Computed values

We ran r2SCAN+D3(BJ) on MgCdO2 (Pmmn) and found that its atomic volume is 11 Å³ per atom. When the (010) surface of AlNbO4 (C2/c) (5.0 Å film) is calculated with r2SCAN+rVV10, the EA is 3.4 eV.